Calculated properties

Q: What does PBE0@PBE give for a sheet of BiSbSe3 (remark: doubtful)?
A: The ionization potential is 6.28 eV.

Task: estimate the r2SCAN+D4 result for a freestanding sheet of Sb2Se2Te (uniaxial strain ε_yy = +2.25%, y in-plane and ⊥ shortest lattice vector).
Answer: ionization potential 5.67 eV

Task: estimate the DFT (PBE) result for a sheet of BiSb5S9.
Answer: ionization potential 5.87 eV

Q: What does hybrid DFT (HSE06) give for a sheet of WMoS4 (+1.5% uniaxial strain along a shortest lattice vector, other dimensions held)?
A: The ionization potential is 6.25 eV.

Q: What does DFT (r2SCAN) give for a freestanding sheet of CrOBr (in-plane ε_xx = ε_yy = -1.5%)?
A: The ionization potential is 5.72 eV.

Q: What does HSEsol give for a freestanding sheet of ordered CrI0.5Br2.5 (in-plane ε_xx = ε_yy = +2%) (remark: doubtful)?
A: The ionization potential is 7.39 eV.

Q: What does DFT-LDA give for a sheet of InScSTe2 (remark: doubtful)?
A: The ionization potential is 5.07 eV.

Task: estimate the HSE06@PBE result for a sheet of NbWReS6 (+1.2% biaxial strain in its plane).
Answer: ionization potential 5.87 eV

Task: estimate the HSE06@PBE result for a freestanding sheet of ordered AlTe0.25Se0.25S0.5 (remark: doubtful).
Answer: ionization potential 5.84 eV

Task: estimate the WC result for a freestanding sheet of AuBr (uniaxial strain ε_yy = +1.5%, y in-plane and ⊥ shortest lattice vector).
Answer: ionization potential 5.16 eV

Task: estimate the DFT (PBE) result for a freestanding sheet of Bi3SbS6 (remark: doubtful).
Answer: ionization potential 6.23 eV

Q: What does revPBE+D3(BJ) give for a freestanding sheet of CaH2O2 (in-plane ε_xx = ε_yy = +3%)?
A: The ionization potential is 4.87 eV.